First-principles data

a W vacancy near the interface of amorphous Al2O3 on monolayer WSe2, 3.2 Å into the monolayer WSe2 from interface 2, at a site bonded to 6 Se | HISS (remark: one site in one model; one charge is only metastable; includes a wider rearrangement of the stack; the carrier is trapped on other atoms nearby; not converged with the cell's size; a broken-symmetry spin state; the same calculation in HSE06 missed its lab check) | CTL (-3/-4) referenced to the VBM of single-layer WSe2 2.00 eV